Task: estimate the RPBE//rev-vdW-DF2 result for SiI2CH3 adsorbed on Si-terminated t-MoSi2(112) (remark: the same calculation in rev-vdW-DF2 missed its lab check).
Answer: ΔE_form (ref. CH4(g), SiH4(g), HI(g), H2(g)) -1.50 eV

Q: What does r2SCAN+rVV10 give for the 10-cation-layer rutile (P42/mnm) GeO2(001) slab in vacuum (bare) (remark: not checked against measurements)?
A: The ⟨dM–O⟩ for surface μ_2-O is 1.88 Å and the mean Bader charge qB of μ_2-O at the surface is -1.17 e.

Q: What does PBEsol ΔSCF on r2SCAN+rVV10 geometries give for a Zn atom (in CH3Zn; bonded to C, and to 3 Cu of the surface) of reacted ZnMe2 (split into CH3Zn (on Cu) and CH3 (on Cu)) on clean Cu(111) (coverage 1.14 per nm²) (remark: not checked against measurements; other products may be lower)?
A: The core-level Zn 2p3/2 binding-energy shift (relative to Zn bonded to 2 C in gaseous ZnMe2, after adding the adsorbate-free surface's work function) is -2.47 eV.

Q: What does r2SCAN-D4//ωB97X-D3(BJ) give for the I⁻ + YCl2⁺ ion-pair channel of gas-phase YCl2I under electron impact (remark: not checked against measurements)?
A: The Eth (thermochemical, 0 K) is 7.39 eV.

Task: estimate the HISS result for Si_3≡Si• near SiO2 on Si0.75Ge0.25(001) strained to the Si lattice (0.8 Å into the Si0.75Ge0.25 from interface 2, total charge +1, reaction: Si-H + H on an anion → bare Si + H2) (remark: one path at one site in one model; the H2 is bound to the site; the reactants have a lower arrangement; the same calculation in HSE06 missed its lab check).
Answer: initial state (IS) energy with the zero set at the noninteracting neutral dangling bond, gas-phase H2 and Si0.75Ge0.25 valence-band-edge hole 0.16 eV

Task: estimate the HSE result for N_O in rhombohedral LiNbO3 (space group R3c) (remark: an unsure finite-size correction; the host's gap is unsure; not checked against measurements).
Answer: (4+/5+) CTL above the VBM 1.90 eV and (4+/5+) CTL below the CBM 3.33 eV

Task: estimate the HSE06 on r2SCAN geometries result for an O atom (bonded to 1 In, 1 Ga and 2 Zn at 1.88 to 2.25 Å) in amorphous In-Ga-Zn oxide (In:Ga:Zn = 2:2:1) (defect-free, quenched sample 2) (remark: such values missed their lab check; a learned potential made the glass).
Answer: ¹⁷O quadrupolar coupling constant C_Q -2.01 MHz

Q: What does B2GP-PLYP-D3(BJ)//ωB97X-D3(BJ) give for dissociative electron attachment to gas-phase Pt(OH) giving Pt⁻ + OH (remark: not checked against measurements)?
A: The Eth (thermochemical, 0 K) is 1.01 eV.

Q: What does LAK + Boltzmann transport give for CsCl-type OsAl(110) capped with a thin melt-quenched TiN layer (layer of 43 atoms per nm², mean of 2 samples, 102 Å² surface cell) (remark: the same calculation in r2SCAN missed its lab check on pure metals; a learned potential made the layer; the bare face reconstructs in this cell; so thin a layer can crystallize, which makes the result depend on the cell)?
A: The diffuse scattering fraction 1 - p (0 for specular scattering) is 0.610, the direction-averaged (ρ − ρ_bulk)·d per surface of a thick film is 6.75 μΩ cm nm, the thickness-normalised excess resistivity Δρ·d for one surface of a thick film, current in the [001] direction is 2.98 μΩ cm nm and the thickness-normalised excess resistivity Δρ·d for one surface of a thick film, current in the [1-10] direction is 10.53 μΩ cm nm.

Q: What does scalar-relativistic r2SCAN give for a free pair of neutral sodium and iodine atoms (lowest electronic state found, relative to the separate atoms) (remark: not checked against measurements)?
A: The interaction energy ΔE_int at 0.2 Å is 10334.3 eV, the interaction energy ΔE_int at 0.25 Å is 6372.2 eV, the interaction energy ΔE_int at 0.3 Å is 4235.5 eV, the interaction energy ΔE_int at 0.35 Å is 2956.7 eV, the interaction energy ΔE_int at 0.4 Å is 2102.8 eV and the interaction energy ΔE_int at 0.45 Å is 1519.3 eV.

Task: estimate the scalar-relativistic MP2 result for the Nb–Nb pair (neutral atoms, isolated) (lowest electronic state found, classical scattering by the repulsive part of the potential, by centre-of-mass energy) (remark: not checked against measurements; far from CCSD(T), as second order isn't enough).
Answer: momentum transfer cross-section σmt at a collision energy of 100 eV 4.40 Å², momentum transfer cross-section σmt at a collision energy of 300 eV 2.99 Å² and momentum transfer cross-section σmt at a collision energy of 1000 eV 1.71 Å²

Q: What does transition-state theory on rev-vdW-DF2//r2SCAN+rVV10 give for HfCl4 adsorbed on a full inhibitor layer of ethanol (bound by EtOH + OH* → C2H5O* + H2O; 5.4 per nm²) on amorphous Al2O3 surface with an OH density of 7.2 nm⁻² (1.11 nm² cell, gas at 10 Pa) (remark: not checked against measurements; one patch of a glass that a learned potential made; the slab has a lower form; with estimated vibrations)?
A: The log10 of the equilibrium fractional coverage of the molecular (non-dissociated) precursor state at 250 °C, ignoring its reactions is -7.2.

Q: What does RPBE//r2SCAN+rVV10 give for diethyl disulfide adsorbed on clean W(110) (1.13 nm² cell) (remark: not checked against measurements; a lower, reacted state exists)?
A: The molecular adsorption energy (negative if bound) is -0.71 eV.

Q: What does ωB97X-D3(BJ) give for gaseous GeMe2(OMe)⁻ (singlet, anion of: methoxodimethylgermanium)?
A: The shortest central atom–ligand distance d(Ge–C) is 2.023 Å, the largest Ge–C separation between centre and ligand is 2.040 Å, the Ge–O interatomic distance is 1.906 Å, the C–Ge–C interatomic angle is 95 deg, the C-Ge-O bond angle (min.) is 93 deg and the maximum bond angle θ(C-Ge-O) is 96 deg.

Q: What does rev-vdW-DF2 give for CH3OH adsorbed on the Mo(110) surface precovered with 5.3 × 10^14 Br atoms/cm² (1.12 nm² cell) (remark: the layer rearranges into a higher form than its reference, and a lower one may exist)?
A: The shortest O–Mo bond length between adsorbate and surface is 2.24 Å, the length of the longest C-H bond within the adsorbed species is 1.10 Å, the C–O bond length in the adsorbate is 1.45 Å and the O–H bond length in the adsorbate is 0.98 Å.

Task: estimate the rev-vdW-DF2//r2SCAN+rVV10 result for the reaction Mo(cht)(CO)3 → C10H7MoO3* + H* (by C-H scission, on the surface's metal atoms; Mo(cht)(CO)3 = tricarbonyl(cycloheptatriene)molybdenum) at a full inhibitor layer of acetic acid (bound by AcOH → C2H3O2* + ½ H2; 5.6 per nm²), less one molecule per cell, on clean TiN(100) (1.78 nm² cell) (remark: not checked against measurements).
Answer: ΔETS (vs. separated reactants) 1.60 eV, transition-state energy relative to the adsorbed state 2.46 eV, transition-state energy difference between the inhibited and uninhibited surfaces (inhibited − uninhibited, each at its best site) 1.76 eV and reaction energy to the adsorbed products, relative to the separated reactants 1.60 eV

Q: What does r2SCAN+rVV10 give for one Mg atom on free-standing monolayer 1H-WSe2 with O in place of one Se of the upper face (at the transition state for passing through)?
A: The z coordinate relative to the sheet's mid-plane is -2.69 Å, the Mg Bader charge is 1.61 e, the Hirshfeld-partitioned spin magnetization on Mg is 0.00 μB, the total magnetization is 0 μB, the nearest-neighbour Mg–Se distance is 2.37 Å and the nearest-neighbour Mg–W distance is 3.13 Å.

Task: estimate the G₀W₀@r2SCAN + r2SCAN relaxation energies result for P on Si's site in alpha-Si3N4 (space group P31c) (on the 6c site with 4 N neighbours at a mean 1.73 Å) (remark: the host's gap may be too narrow; not converged with the cell's size; not checked against measurements).
Answer: (1-/1+) CTL above the VBM 4.63 eV

Task: estimate the r2SCAN+rVV10 result for monoclinic P21/c HfO2 co-doped with Al (6.25%) and Nb (6.25%) on the cation sublattice (stress-free, one quasi-random Hf28Al2Nb2O64 cell).
Answer: ECN of O 3.3 and mean bond length around O 2.104 Å

Task: estimate the DD-RSH-CAM result for C_In in ordered In0.75Al0.25As (space group P-43m) (an ordered alloy) (remark: this method missed its lab check).
Answer: highest stable charge state 1 e and minimum stable charge state 0.00 e

Q: What does HSE06 ΔSCF give for a Si atom (bonded to 1 O at 1.66 Å and 2 Si at 2.30 to 2.34 Å; 1.4 Å from the defect's centre; 0.9 Å into the Si from the interface) at an O vacancy (charge 0; 0.3 Å into the Si from the interface) in a stack of SiO2 on Si(001) under 1.5% biaxial tension (remark: atoms' shifts narrowly missed their lab check; one small model of the interface; the frozen core made Si's shifts 12% too large in test molecules)?
A: The Si 2p XPS chemical shift from the mean binding energy inside the defect-free silicon is 0.86 eV.

Task: estimate the harmonic transition-state theory on RPBE//rev-vdW-DF2 result for the reaction Ru(PhEt)(chd)* → Ru(cyclo[C(CHCH3)CHCHCHCHCH])(chd)* + H* on Ru(0001) precovered with 5.0 H per nm² (1.59 nm² cell, PhEt: ethylbenzene, chd: 1,3-cyclohexadiene) (remark: the search may have missed a lower arrangement of the layer; may be too fast, as any rise to the separated fragments isn't counted; the reactant is unbound in this method, so this means little).
Answer: log10(kf/s⁻¹) at 200 °C 9.0, log10(kf/s⁻¹) at 300 °C 9.8 and log10(kf/s⁻¹) at 400 °C 10.3

Task: estimate the optB88-vdW//rev-vdW-DF2 result for the dissociation of adsorbed HCHO into adsorbed CH2 and O on Rh(111) (remark: the same calculation in rev-vdW-DF2 missed its lab check).
Answer: activation barrier relative to the adsorbed reactant 1.08 eV and TS energy vs. gas-phase reactant -0.03 eV

Q: What does ωB97M-V//PBE0-D3(BJ) give for the gas-phase reaction InCl2(NEtMe) → InCl2 + NEtMe (remark: not checked against measurements)?
A: The bond dissociation enthalpy, ΔH_298 is 233.4 kJ/mol, the reaction free energy at 298 K and 1 bar is 177 kJ/mol, the reaction free energy at 500 K and 1 bar is 138 kJ/mol and the reaction free energy at 700 K and 1 bar is 98 kJ/mol.